First-principles data

ωB97X-D3(BJ) run on gaseous AlH3(AsH3)⁺, doublet, cation of: (arsine)trihydridoaluminium finished: minimum Al–H distance between central atom and ligand = 1.550 angstrom, longest centre–ligand distance r_max(Al–H) = 1.666 angstrom, Al-As internuclear distance = 2.496 angstrom, minimum As-Al-H angle = 103 deg, largest ∠As–Al–H = 118 deg, narrowest H–Al–H angle = 49 deg
ωB97X-D3(BJ) run on gaseous AlH2(OH2)⁻, singlet, in loosely held pieces, anion of: aquadihydridoaluminium finished: shortest Al–H interatomic distance = 1.706 angstrom, Al-O internuclear distance = 3.679 angstrom
ωB97X-D3(BJ) run on gaseous AlH(NMe3)⁻, doublet, in loosely held pieces, anion of: hydrido(trimethylamine)aluminium (remark: more diffuse functions might bind the anion more; the ion is at best metastable) finished: shortest Al–H interatomic distance = 1.697 angstrom, Al-N internuclear distance = 4.452 angstrom